DFT results

r2SCAN + SOC + Boltzmann transport with a constant relaxation time gives Pt3Bi2Se2 [I213] (r2SCAN structure) (remark: the same calculation in r2SCAN missed its lab check on Hall coefficients for a constant mean free path) a low-field Hall coefficient R0 at T = 295 K of 5.06 ×10⁻¹⁰ m³/C.

PBEsol ΔSCF on r2SCAN geometries predicts that the H-Sn pair (H_i–Sn_C) in diamond (C) (charge +1, atom: Sn with 7 C at 1.88 to 2.57 Å, part of the defect) (remark: such values missed their lab check, which had only other elements) has a Sn 3d BE shift referenced to the tin-on-carbon defect with charge 0 of 1.76 eV.

PBEsol at r2SCAN's lattice predicts that the Sr-C pair (Sr_Hf–C_O) in monoclinic HfO2 (charge +4, at a 3-fold site of O, C1 symmetry) has an average distance between the defect C atom and 3 neighboring O atoms of 1.291 Å.

PBE0-D3(BJ) predicts that the gas-phase reaction SnF4(NMe3) → SnF4 + NMe3 has a d(Sn-N) to the leaving ligand in the reactant of 2.266 Å, a total Wiberg-Mayer bond order to the leaving ligand of 0.40, a k_rel (relaxed force constant) of the bond undergoing dissociation of 115 N/m, a Σq_Bader over the atoms of the leaving ligand, reactant state of 0.22 e and an unrelaxed electronic dissociation energy of 204 kJ mol⁻¹.